First-principles data

Pd2Bi2Te (Cmc2_1, orthorhombic) was studied in HSE06, where its computed E_g (with SOC) equals 0.00 eV. Y2NiTe (R3m, rhombohedral) was studied in r²SCAN+rVV10, where its computed E_g (with SOC) equals 0.00 eV. Within HSE06, Hf2ZrNi2Pd2P4 (Pm, monoclinic) is found to have a computed E_g (with SOC) of 0.00 eV. MnPt9Cu2 (P4/mmm, tetragonal) was studied in r2SCAN, where its computed E_g (with SOC) equals 0.00 eV. Ba2Sr6Au (Fm-3m, cubic) was studied in r2SCAN, where its computed E_g (with SOC) equals 0.00 eV. Within r²SCAN+rVV10, YScTe2 (P-3m1, trigonal) is found to have a computed E_g (with SOC) of 0.00 eV. Within r²SCAN+rVV10, TlPbIn2Br6 (R3, rhombohedral) is found to have a computed E_g (with SOC) of 0.00 eV. Within HSE06, AgAuSe2 (P2_1/c, monoclinic) is found to have a computed E_g (with SOC) of 0.00 eV.